DFT results

The (001) surface plane of WGe2 (I4/mmm) (4.1 Å thick) was studied in DFT (PBE), where its DOS within ~0.2 eV of EF equals 1.203 states/eV per atom.